{"compound": "FeNTi", "space_group": "P4/nmm", "system": "↑↓↑↓ spin order", "method": "HSE", "remark": "doubtful", "relative energy ΔE (FM start = 0) [meV per Fe atom]": 821.8}
{"compound": "BeHg3S4", "space_group": "P-43m", "method": "vdW-DF2", "frequency of the lowest Γ-point optical mode (negative values denote imaginary frequencies) [cm⁻¹]": 21.80}
{"compound": "AgCu5Ni2", "space_group": "C2/m", "system": "-1% (010) biaxial strain", "method": "HSE", "net magnetic moment μ [μB/atom]": 0.23}
{"compound": "Hf3TaS5Te3", "space_group": "P3m1", "method": "HSEsol", "average DOS within approximately ±0.4 eV of the Fermi level [states/eV per atom]": 0.264}
{"compound": "TiTa2Mo", "space_group": "Fm-3m", "method": "PET-OMat-S (machine-learned potential)", "average volume per atom [Å³/atom]": 17.2}
{"compound": "Ge2NiRuSm", "space_group": "I-4m2", "method": "GGA-PBEsol", "remark": "without LO-TO splitting", "highest phonon wavenumber at q = 0 (without LO–TO splitting) [cm⁻¹]": 291}
{"compound": "GaO3Y", "space_group": "P4mm", "method": "HSE06+BSE", "refractive index at 589 nm including excitonic effects": 2.074}
{"compound": "HgTe3Zn2", "space_group": "P1", "method": "r²SCAN+rVV10", "average volume per atom [Å³/atom]": 27.2}
{"compound": "MgTiO3", "space_group": "P4mm", "method": "LDA+U", "electron effective mass [m_e]": 0.54}
{"compound": "CrMoO8Sm2", "space_group": "I-4m2", "system": "+3% uniaxial deformation along [001]", "method": "GGA-PBEsol", "average transverse strain [%]": -0.824}
{"compound": "AlMg2NbO6", "space_group": "Fm-3m", "method": "RPA@r²SCAN", "E_f [eV per atom]": -2.63}
{"compound": "FrCs2Ag3Sb2", "space_group": "R-3m", "method": "HSE", "calculated bandgap [eV]": 1.86}
{"compound": "C2H8N4O3", "space_group": "P21/c", "system": "at 1.5 GPa", "method": "r²SCAN+D3(BJ)", "remark": "without LO-TO splitting", "highest phonon wavenumber at q = 0 (without LO–TO splitting) [cm⁻¹]": 3528}
{"compound": "Br6PtSr", "space_group": "R-3", "method": "PET-OMat-S (machine-learned potential)", "C44 [GPa]": 10.31, "polycrystalline Poisson's ratio ν (Hill average)": 0.312, "polycrystalline longitudinal elastic wave velocity vl [km/s]": 2.388, "polycrystalline transverse sound velocity [km/s]": 1.248, "θD from elastic constants [K]": 130.7}
{"compound": "K2O4PTl", "space_group": "Imm2", "method": "RS-DDH", "calculated bandgap [eV]": 6.27}
{"compound": "CaInSn", "space_group": "P63/mmc", "system": "at 2 GPa", "method": "r²SCAN", "average DOS within approximately ±0.2 eV of the Fermi level [states/eV per atom]": 0.306}